According to HSE06+D3, Ga2SeS (R3m, No. 160) has a computed smallest valence-to-conduction band separation at the same k-point of 2.19 eV, a theoretical density of 4.67 g/cc and an energy above the lowest-energy combination of other phases of 10 meV per atom.